Computed values

## lanthanum yttrium oxide (LaYO3) (Cm, no. 8)
LDA results
remark: doubtful
hole effective mass (harmonic mean over directions): 1.742 m_e

## PbFCl-type BrFSr
rev-vdW-DF2 results
remark: doubtful
hole effective mass (harmonic mean over directions): 1.171 m_e

## Al2HfO6Sr (Imm2, no. 44), cell parameters taken from BaAl2HfO6
PBE results
hole effective mass (harmonic mean over directions): 1.181 m_e

## InN3ScY (I4mm, no. 107), (110) biaxial strain, ε = +3%
PBE results
remark: doubtful
hole effective mass (harmonic mean over directions): 0.380 m_e